Simulation summary

Q: What does rev-vdW-DF2 give for the NH2 adsorbate on the Rh(111) slab with a pre-existing adlayer of 1.3 Cp rings/nm² (1.57 nm² surface supercell)?
A: The total net Bader charge summed over the adsorbate atoms is -0.26 e, the work function change upon adsorption, ΔΦ is -0.22 eV and the harmonic ν_max of the adsorbate is 3415 1/cm.

Q: What does r²SCAN+rVV10 give for Al(NMe2)3 adsorbed on amorphous Al2O3 with 7.2 OH per nm² (molecular adsorption, coverage 0.90 nm⁻²) (remark: one small patch, and a learned potential made the glass; the surface is metastable, as it has a lower form; at best metastable, as a reacted form is lower in r2SCAN+rVV10; a bond of the surface opens)?
A: The q_ads (Bader, net) is 0.04 e and the adsorption-induced vacuum level shift is -0.31 eV.

Task: estimate the r²SCAN+rVV10 result for SiHMe3 adsorbed on bare Ge(100), with buckled dimers (p(2×2)) (molecular adsorption, coverage 0.78 nm⁻²).
Answer: q_ads (Bader, net) 0.08 e and adsorption-induced vacuum level shift -0.76 eV

Q: What does rev-vdW-DF2 give for CO/Ru(0001) with 7.9 CO nm⁻² preadsorbed (1.02 nm² surface supercell)?
A: The total net Bader charge summed over the adsorbate atoms is -0.37 e, the work function change upon adsorption, ΔΦ is 0.21 eV and the harmonic ν_max of the adsorbate is 1764 1/cm.